Computed values

* LaAg$_4$Zn$_2$ [I4/mmm]: HSE06 volume 20 Å3/atom
* Cd3Zn3Se5Te [P3m1]: Stillinger-Weber (force field) volume 26 Å3/atom